Calculated properties

With DFT-r2SCAN, we obtain for Mg6Sn2O (space group P-3m1) a near-Fermi-level density of states (DOS, window half-width ≈ 0.4 eV) of 0.240 states/eV per atom, a GH of 28.15 GPa, a modulus of elasticity (Hill average) of 73.07 GPa, a c11 of 110.2 GPa, a c12 of 35.42 GPa and a c13 of 37.96 GPa.
With N12, we obtain for substitutional copper on the iridium site in rutile iridium(IV) oxide (1/16 substitution) (remark: doubtful: it includes the strain energy of another functional's geometry) a ΔE_sub of 1.12 eV.
Calculations on the TiIrO4(010) surface (space group Pmn21) (9.1 Å thick layer) with MACE-MPA-0 (machine-learned potential) yield a surface energy σ of 0.82 J m⁻².
Calculations on the Mg6AuBi2(10-10) surface (space group P-62m) (13.2 Å thick layer) with DFT-r2SCAN yield an average nearest-neighbor distance of 2.812 Å, a film thickness (nucleus to nucleus) of 11.19 Å and a shortest interatomic distance of 2.719 Å.
Calculations on neutral zirconium on the palladium site in ZrCo4Pd (space group F-43m) (24-atom cell, μi = μi(pure element)) with DFT-HSE06 (remark: doubtful: it includes the strain energy of another functional's geometry) yield a defect formation energy of -0.44 eV.
Calculations on the Ba4Rh2AuZn(11-20) surface (space group P-6m2) (11.3 Å thick layer) with DFT-PBEsol yield a surface energy σ of 0.57 J m⁻².
With DFT-HSE06, we obtain for CaAu2Ge2 (space group I4/mmm) a near-Fermi-level density of states (DOS, window half-width ≈ 0.4 eV) of 0.260 states/eV per atom.
Calculations on Ga substituting for Ge in GeSi2 (space group P63/mmc) (1 in 12) with DFT-PBEsol yield a ΔE_sub of 0.24 eV.
With DFT-r2SCAN, we obtain for a neutral vacant nitrogen site (site 2 of 6) in HfZrTi4N6 (space group P3m1) (48-atom supercell) a near-Fermi-level density of states (DOS, window half-width ≈ 0.4 eV) of 0.400 states/eV per atom.
With DFT-PBEsol, we obtain for a (100)-oriented film of BaNiO2 (~14 Å thick) an electron work function of 3.27 eV.
Calculations on the Au2Sb(11-20) surface (space group P63/mmc) (8.3 Å thick layer) with DFT-r2SCAN yield a surface energy σ of 0.79 J m⁻².
With DFT-r2SCAN, we obtain for substitutional hafnium on the vanadium site (site 1 of 2) in SrNb2V2O11 (space group Cm) (1/4 substitution) a net magnetic moment of the simulation cell (spin only) of 1 μB.
With DFT-PBEsol, we obtain for TiMo3Ge8 (space group Pm) a reflectivity at 589 nm of 47.98 %, a n(589 nm) of 4.741, a k at 589 nm of 1.868, a n(193 nm) of 1.586 and a k at 193 nm of 3.143.
With PET-OMat-S (machine-learned potential), we obtain for HfZrTa2Si2 (space group I4mm) a c44 of 81.23 GPa and a ν_VRH of 0.299.
Calculations on the (110) surface of Ta5Pt (space group C2/m) (9.5 Å film) with DFT-r2SCAN yield a near-Fermi-level density of states (DOS, window half-width ≈ 0.2 eV) of 0.745 states/eV per atom.
With DFT-r2SCAN, we obtain for a neutral vacant silver site (next to 3 Ag, 8 Ca and 3 Rh) in Ca4RhAg3 (space group R-3m) (32-atom cell, μi = μi(pure element)) a defect formation energy of 0.43 eV.
With DFT-r2SCAN, we obtain for the (100) surface of V8N (space group P42/mnm) (8.6 Å film) an average nearest-neighbor distance of 2.200 Å, a film thickness (nucleus to nucleus) of 7.137 Å and a shortest interatomic distance of 1.873 Å.
With MS-B86bl, we obtain for substitutional gold on the palladium site (next to 7 Mg, 6 Pd and 1 Sn) in Mg5Pd6Sn (space group P2/m) (1/12 substitution) (remark: doubtful: it includes the strain energy of another functional's geometry) a ΔE_sub of 0.25 eV.
With BEEF-vdW, we obtain for a (10-11)-oriented film of Ti4Mo3 (around 11 Å thick, {433} surface in the parent cubic setting, substitutional Ta on the outermost Ti sites) an electron work function of 3.79 eV.
With DFT-r2SCAN, we obtain for the Cu2GeSTe2(100) surface (space group Imm2) (4.2 Å thick layer) a surface energy σ of 0.28 J m⁻².
Calculations on RbAgZnS2 (space group Cmme) with PET-MAD-S 1.6 (machine-learned potential) yield a formation energy per atom of -0.92 eV per atom.
With r2SCAN+rVV10, we obtain for substitutional bismuth on the tellurium site (next to 1 In and 2 Sc) in ScInTe3 (space group Cc) (1/18 substitution) a theoretical largest eigenvalue gap in the neighborhood of the Fermi level of 0.226 eV and a theoretical electronic gap between occupied and empty levels of 0.000 eV.
With DFT (LDA), we obtain for Ti3WNi2 (space group P4/mmm) (remark: doubtful: it includes the strain energy of another functional's geometry) a formation energy per atom of -0.25 eV per atom.
With DFT-PBEsol, we obtain for the AgCd2AlS4(100) surface (space group I-42m) (14.3 Å thick layer) an ionization potential of 6.33 eV.
Calculations on a (100)-oriented film of SrCu2As2 (thickness ≈ 11 Å, indices referred to the ordered cell, Ag substituted for the outermost Cu) with TASK yield an electron work function of 3.51 eV.
Calculations on a neutral vacant cadmium site (site 4 of 4) in Cd7Se5Te2 (space group I-4m2) (28-atom supercell) with DFT-PBEsol yield a theoretical largest eigenvalue gap in the neighborhood of the Fermi level of 0.597 eV and a theoretical electronic gap between occupied and empty levels of 0.597 eV.
With HISS, we obtain for Mg4Rh7As6 (space group Im-3m) a near-Fermi-level density of states (DOS, window half-width ≈ 0.4 eV) of 0.237 states/eV per atom.
With HSE03+SOC, we obtain for the LaRuGe3(100) surface (space group I4mm) (6.6 Å thick layer) a near-Fermi-level density of states (DOS, window half-width ≈ 0.2 eV) of 0.408 states/eV per atom.
With DFT-r2SCAN, we obtain for Cl substituting for B in BaIr2B2 (space group I4/mmm) (1 in 10) a near-Fermi-level density of states (DOS, window half-width ≈ 0.4 eV) of 0.280 states/eV per atom.
With DFT-PBEsol, we obtain for CsCrVCl6 (space group P312) a maximum local spin moment of 3.030 μB.
Calculations on substitutional aluminum on the gallium site in Ba2Au6ZnGa (space group R-3m) (1/4 substitution) with r2SCAN+SOC (remark: doubtful: it includes the strain energy of another functional's geometry) yield a ΔE_sub of -0.43 eV.
With PBEsol+D3(BJ), we obtain for antifluorite dicalcium stannide (remark: doubtful: it includes the strain energy of another functional's geometry) a formation energy per atom of -0.66 eV per atom.